First-principles data

[CCSD(T)//PBE0-D3(BJ)] gas-phase reaction In(NCO)3 → In(NCO)2 + NCO (remark: not checked against measurements): bond dissociation enthalpy at 298 K = 345.2 kJ/mol
[RPBE] S substituting for Ti at the coincidence interface of C54 TiSi2(001) with bcc Ta(110), one solute atom per 1.18 nm², matched at 6:15 surface cells, rotated by 10.7°, Ta strained by 1.6% and 0.2%, with a the shortest axis and c the longest (remark: the same calculation in r2SCAN missed its lab check; an idealized interface, with no sites tried inside the Ta; the conductor would break within itself first): Rice-Wang change in the work of separation per solute atom (negative if embrittling) (solute on the TiSi2 fracture surface) = -1.42 eV
[r2SCAN+rVV10] Si(100)-(2×1), with one H on each dimer atom, GeH4 adsorbed, 1.18 nm² cell (remark: not checked against measurements): molecular adsorption energy (negative if bound) = -0.19 eV
[r2SCAN+rVV10] AlCl3 adsorbed on α-quartz SiO2(10-10) with 7.6 vicinal silanols per nm², associative (non-dissociative) adsorption at 0.76 nm⁻² (remark: this method missed its lab check; counts from the monomer, though the vapour can be largely dimers): adsorption energy (negative if bound) = -1.79 eV
[ωB97M-V/SMD//B3LYP-D4] hydrolytic cleavage of the germanium–oxygen bond of the GeO2 model compound Ge(OH)3-OGe(OH)3 by H3O⁺ in aqueous acid, associative pathway, 3 additional explicit waters, etchant concentration 1 mol/L (remark: this method missed its lab check; probably too high, as the hydronium must stay beside the bond): Gibbs energy of the reactant complex relative to the separated reactants (25 °C) = 28.6 kJ/mol, Gibbs energy of the first intermediate relative to the separated reactants (adduct, 25 °C) = 50.3 kJ/mol, Gibbs energy of the second intermediate relative to the separated reactants (adduct, 25 °C) = 46.8 kJ/mol, Gibbs energy of the third transition state relative to the separated reactants (H transfer, 25 °C) = 54.9 kJ/mol, Gibbs energy of the third intermediate relative to the separated reactants (adduct, 25 °C) = 50.2 kJ/mol, Gibbs energy of the fourth transition state relative to the separated reactants (Ge-O breaks, 25 °C) = 50.2 kJ/mol
[DFT-LDA] O-deficient, Sc-doped monoclinic ZrO2 (P21/c), 12.5% of cation sites holding Sc and 3.12% of O sites empty for charge neutrality, zero pressure, one Zr28Sc4O62 SQS (remark: not checked against measurements; the polar phase is strongly distorted): energy relative to the polar Pca21 phase = -27.7 meV per formula unit
[r2SCAN ΔSCF on r2SCAN+rVV10 geometries] fluorinated m-HfO2(-111) slab with 18.3 F atoms per nm² of surface, O atom (bonded to Ru; one of 3 alike) of intact adsorbed RuO4, at a coverage of 0.76/nm² (remark: not checked against measurements; the surface is metastable, as it has a lower form; a bond of the surface opens): initial-state part of the O 1s shift (relative to O bonded to Ru in gaseous RuO4) = 1.35 eV
[r2SCAN + T-matrix and Boltzmann transport] InP, P vacancy, defects of charge +3, ignoring scattering from mobile carriers (remark: this method missed its lab check on dopants that give free carriers; the defect's scattering is probably a little low; a lower structure may have been missed; this charge state may not be the stable one): threshold defect concentration (lowering the lattice thermal conductivity at 300 K by 10%) = 5.2e+17 cm⁻³, threshold defect concentration (lowering the lattice thermal conductivity at 300 K by 50%) = 1.2e+19 cm⁻³